Sb₄S₃SeTe₂, ultrathin sheet by DFT (PBEsol) (remark: doubtful) -> E_vac − E_CBM 4.6 eV
Al2AsSb (R3m), (11-20) surface, 4.2 Å film by DFT (PBEsol) -> E_vac − E_CBM 3.8 eV
zinc-blende InSb, (110) surface plane, 4.7 Å film by HSEsol -> E_vac − E_CBM 3.6 eV [experiment: electron affinity 4.59 eV (single crystal, (110) face, photoelectric threshold minus gap)]
H₂ZnO₂ (P3̄m1, No. 164), ultrathin sheet, 2 layers by revPBE+D3(BJ) -> E_vac − E_CBM 0.9 eV